Calculated properties

Calculations on dissociative electron attachment to gas-phase As(CF₃) giving As⁻ + CF₃ with r²SCAN-D4//ωB97X-D3(BJ) (remark: not checked against measurements) yield a thermochemical threshold energy at 0 K of 1.43 eV.